(0001) face of wurtzite-structure ZnO after hydroxylation, carrying 5.6 OH bridges per nm², Zn atom (in C2H5O3Zn; bonded to O, and to 2 O of the surface) of the adsorbed product of the step O-ZnEt* + O3 → O-Zn(OOOEt)* (earlier: ZnEt2 binds at O-H and loses Et as C2H6), coverage 0.92 × 10¹⁴ cm⁻² / r2SCAN+rVV10 (remark: the slab has an unscreened polarization field; the product may have lower forms) / bond length Zn-O: 1.86 Å / shortest bond length Zn-O (to the surface): 1.83 Å / longest bond length Zn-O (to the surface): 1.98 Å / height above the adsorbate-free surface's top heavy atom: 1.3 Å